DFT results

compound; symmetry; case; theory; result
Hf1 Ni2 Zr2; C2/m; (001) surface, non-spin-polarized; DFT (r2SCAN); vacuum work function 3.8 eV
Cu3 Ni1 Re2 Ti3; I4mm; -; DFT (r2SCAN); r.m.s. velocity on the Fermi surface 2.58 10⁵ m/s